[r2SCAN on HSE06 geometries] wurtzite AlN in P63mc, Y on Al's site, charge +1, spin 1/2, about Cs symmetry, nucleus: Al with 4 N at 1.85 to 1.96 Å, 1.96 Å from the atom with the most spin (remark: the isotropic part lacks core polarization): isotropic ²⁷Al hyperfine coupling a = -18.8 MHz, axial ²⁷Al hyperfine coupling b (A∥ = a + 2b) = 0.65 MHz
[r2SCAN on HSE06 geometries] α-Al2O3, C–Y complex (C_{O}–Y_{Al}), charge +3, spin 1/2, about C1 symmetry, nucleus: Al with 5 O at 1.83 to 1.99 Å and 1 C at 2.19 Å, 2.19 Å from the atom with the most spin (remark: the isotropic part lacks core polarization): isotropic ²⁷Al hyperfine coupling a = 3.19 MHz, axial ²⁷Al hyperfine coupling b (A∥ = a + 2b) = 4.48 MHz